1. Ta2NiOs2Rh in No. 51: DFT (PBEsol) bulk modulus K 305 GPa
2. Pb8Ti15TcO39N in No. 6: r²SCANh cell volume per atom 13 A^3/atom
3. CsSc2Zr14Ga4Si10Sb2 in No. 65: r2SCAN meta-GGA surface energy of the most stable facet and termination 0.26 J m-2, WF of the most easily formed facet in its most stable termination 1.83 eV
4. CuNiVO4 in No. 74: r²SCAN+U computed smallest direct band-gap energy Eg,dir 0.81 eV
5. MgHfO3 in R-3: HSE06 hybrid DFT computed smallest direct band-gap energy Eg,dir 6.78 eV, computed fundamental gap including spin–orbit effects 6.74 eV
6. Rb5Ag42 in No. 123: r²SCAN+rVV10 magnetic moment 0.0 μB/atom
7. Mg2Al2Ge2O9 in No. 165: r2SCAN meta-GGA magnetic moment 0.0 μB/atom
8. KHf2N3 in No. 164: r2SCAN meta-GGA E_form -1.6 eV/atom
9. Mg2SnSiP4 in No. 7: HSE06 hybrid DFT computed smallest direct band-gap energy Eg,dir 2.55 eV, computed fundamental gap including spin–orbit effects 2.28 eV
10. GaAsO4 in I-4: r2SCAN meta-GGA computed bandgap 4.3 eV
11. thortveitite-type indium germanate: QSGW with the vertex Eg (QSGW with vertex corrections) 5.47 eV, minimum vertical gap Eg,dir at the vertex-corrected QSGW level 5.53 eV; vs experiment: band gap 4.43 eV
12. Tb4Al13 in No. 229: r2SCAN meta-GGA cell volume per atom 19 A^3/atom
13. Sr2Cu3NbO6(10-10) surface in No. 193: r2SCAN meta-GGA ionization potential 3.0 eV
14. LiMg2AlTe4(110) surface in No. 121, against: water: band alignment (HSE06, as a correction to r²SCAN+rVV10) (remark: about 0.4 eV less on a face of like energy) VBM offset below the O₂/H₂O redox level at pH 7 (HSE06) 1.04 eV, limiting overpotential available for splitting neutral water on the most stable crystal face at the HSE06 level 1.04 eV
15. TiO2 (titanium dioxide) in No. 60: r²SCAN, over all directions conduction-band effective mass 1.78 m₀; vs experiment: TiO2 (anatase, I41/amd): electron mass 1 m_e (single crystal)
16. Zn5BeCl4 in No. 82: r2SCAN meta-GGA ρ 3.88 g/cm^3, cohesive energy Ec 2.16 eV/atom, DOS at the Fermi level 0.129 per eV per atom